[optB88-vdW] HfTi3AuZn (Cm): near-Fermi-level density of states (DOS, window half-width ≈ 0.4 eV) = 0.764 states/eV per atom